Calculated properties

We ran r2SCAN on Ta-doped Σ3 (111)[1-10] symmetric tilt grain boundary of fcc Rh (substituting for Rh in the grain-boundary plane, one solute per 0.75 nm² of GB area) (remark: this method missed its lab check) and found that its segregation energy relative to a substitutional site in bulk Rh (negative = favorable segregation) is 0.00 eV.